S-substituted AlAs (F-43m, As-site dopant fraction 6.25%, dopant concentration 1.4×10²¹ cm⁻³), periodic dopants in charge state q = 0, undoped lattice parameters from r2SCAN, w/o SOC; HSE06 on r²SCAN geometries (remark: not checked against measurements); Fermi level above the conduction band edge 0.506 eV
Zn2SnO4 (P4122) with Ta on 12.5% of the Sn sites (1.5×10²¹ cm⁻³), periodic array of neutral dopants, at the undoped r2SCAN lattice, no spin-orbit coupling; TASK on r²SCAN geometries (remark: not checked against measurements); Fermi level above the conduction band edge (undoped host with as many electrons in rigid bands) 1.286 eV; density of states at the Fermi level (undoped host with as many electrons in rigid bands) 2.3e+21 per eV per cm³